LDA predicts that PbCdSn2S4 (space group P2/m) has a formation energy of -0.52 eV per atom.

r2SCAN gives Zn₄Se₃S (space group P4̄3m) a formation energy of -0.87 eV per atom.